First-principles data

We ran transition-state theory on r²SCAN+rVV10 on the reaction F* + MoO2Cl2 → MoO2FCl2* (bound by one of its O in the place of that F) on amorphous HfO2 with 6.7 F per nm² (1.19 nm² cell, gas at 10 Pa) (remark: this method missed its lab check on sticking probabilities; a lower path may exist; includes a rearrangement of the surface; one patch of a glass that a learned potential made; the product can fall back, so it assumes a further step that takes 1 s; the slab has a lower form; with estimated vibrations) and found that its log10(net TOF / s⁻¹) at 150 °C, without competing reactions is -5.1, its log10(net TOF / s⁻¹) at 250 °C, without competing reactions is -4.5, its log10(net TOF / s⁻¹) at 350 °C, without competing reactions is -5.8 and its log10(net TOF / s⁻¹) at 450 °C, without competing reactions is -6.8.